DFT results

| compound | symmetry | case | functional | remark | result |
|---|---|---|---|---|---|
| alpha-quartz SiO2 | P3221 | As on Si's site next to interstitial H, charge 0, atom: Si with 4 O at 1.60 to 1.63 Å, 2.2 Å from the defect | HSE06 ΔSCF on r2SCAN geometries | such values missed their lab check; the frozen core may make Si's shifts 10 to 20% too large | Si 2p binding energy shift with respect to the pristine bulk -0.51 eV |
| model 3 of the SiO$_{2}$/Si(001) interface | - | Si atom (bonded to 3 Si at 2.31 to 2.38 Å; 0.0 Å from the defect's centre; 0.7 Å into the Si from the interface) at a Si dangling bond (backed by three Si, a centre of the Pb family) (charge -1; 0.7 Å into the Si from the interface) in a stack | PBEsol ΔSCF on HSE06 geometries | atoms' shifts narrowly missed their lab check; one small model of the interface; the frozen core made Si's shifts 12% too large in test molecules | Si 2p binding energy shift with respect to the same atom without the defect -1.31 eV; initial-state contribution to the Si 2p core-level shift relative to the same atom without the defect -1.07 eV; Si 2p chemical shift due to final-state effects, relative to the same atom in the defect-free system -0.24 eV |
| SiO$_{2}$/4H-SiC stack with (0001) and (000-1) interfaces | - | Si atom (bonded to 4 O at 1.53 to 1.69 Å; 1.5 Å from the defect's centre; 3.7 Å into the amorphous SiO2 from the interface at the Si face (0001) of 4H-SiC) at an O dangling bond (backed by one Si) (charge -1; 3.4 Å into the amorphous SiO2 from the interface at the Si face (0001) of 4H-SiC) in a stack | PBEsol ΔSCF on HSE06 geometries | atoms' shifts narrowly missed their lab check; one small model of the interface; the frozen core made Si's shifts 12% too large in test molecules; includes this model's interface dipole | Si 2p core-level shift (CLS) referenced to the average binding energy inside the 4H-SiC with the defect absent -0.36 eV; initial-state component of the Si 2p binding-energy shift, referenced to the average peak position inside pristine 4H-SiC -1.85 eV; Si 2p CLS, final-state part (ref. mean line inside defect-free 4H-SiC) 1.49 eV |
| diamond cubic Si | - | Na–Al defect pair (Na$_{i}$–Al$_{Si}$), charge 0, atom: Si with 3 Si at 2.34 to 2.41 Å, 1 Al at 2.50 Å and 1 Na at 2.77 Å, 2.5 Å from the defect | HSE06 ΔSCF on r2SCAN geometries | such values missed their lab check; one k-point can split like atoms by about 0.3 eV; the frozen core may make Si's shifts 10 to 20% too large | Si 2p binding energy shift with respect to the pristine bulk -0.42 eV |
| Si$_{2}$N$_{2}$O film on the Si(001) substrate | - | Si atom (bonded to 3 N at 1.63 to 1.85 Å and 1 O at 1.69 Å; 1.6 Å from the defect's centre; 4.0 Å into the amorphous Si2N2O from the interface) at an N dangling bond (backed by two Si) (charge -1; 4.5 Å into the amorphous Si2N2O from the interface) in a stack | HSE06 ΔSCF | atoms' shifts narrowly missed their lab check; one small model of the interface; the frozen core made Si's shifts 12% too large in test molecules; includes this model's interface dipole | ΔE$_{B}$(Si 2p) referenced to the mean E$_{B}$ inside the Si without the defect 1.94 eV |
| SiO$_{2}$-capped Si$_{0.75}$Ge$_{0.25}$(001) pseudomorphically strained to silicon | - | Si atom (bonded to 4 O at 1.60 to 1.63 Å; 1.1 Å into the amorphous SiO2 from the interface) in a stack | r2SCAN ΔSCF on HSE06 geometries | atoms' shifts narrowly missed their lab check; one small model of the interface; the alloy is an ordered stand-in; the frozen core made Si's shifts 12% too large in test molecules; includes this model's interface dipole | Si 2p binding energy shift relative to the average inside the Si$_{0.75}$Ge$_{0.25}$ layer 3.73 eV |
| HfO$_{2}$/SiO$_{2}$/(001) Si heterostructure | - | Si atom (bonded to 1 O at 1.67 Å, 1 C at 1.86 Å and 2 Si at 2.31 to 2.33 Å; bonded to the added C; 0.7 Å into the Si from the Si/SiO2 interface at the channel's upper face) at a Si dangling bond (backed by two Si and one O) with added CH3 (charge 0; 0.2 Å into the amorphous SiO2 from the Si/SiO2 interface at the channel's upper face) in a stack | r2SCAN ΔSCF on HSE06 geometries | atoms' shifts narrowly missed their lab check; one small model of the interface; the frozen core made Si's shifts 12% too large in test molecules | Si 2p binding energy shift with respect to the same atom without the defect -0.07 eV |
| SiO2 on Si3N4 | - | Si atom (bonded to 3 O at 1.65 to 1.67 Å and 1 Si at 2.63 Å; 1.4 Å from the defect's centre; 1.8 Å into the amorphous SiO2 from the interface) at an O vacancy (charge 0; 2.7 Å into the amorphous SiO2 from the interface) in a stack | r2SCAN ΔSCF on HSE06 geometries | atoms' shifts narrowly missed their lab check; one small model of the interface; the frozen core made Si's shifts 12% too large in test molecules | Si 2p binding energy shift with respect to the same atom without the defect -0.77 eV |